Simulation summary

Q: What does r2SCAN give for a (11-20) slab of Ca₅ZnPb₃ in #193 (9.4 Å slab)?
A: The surface energy is 0.82 J m-2.

Q: What does LDA give for a (11-20) slab of YNi₂CuGa₄ in #166 (8.1 Å slab) (remark: doubtful: it includes the strain energy of another functional's geometry)?
A: The surface energy is 1.46 J m-2.